* monoclinic RbGeVSe3 (P2_1/m, No. 11): r2SCAN+rVV10 calculated minimum direct band gap 0.25 eV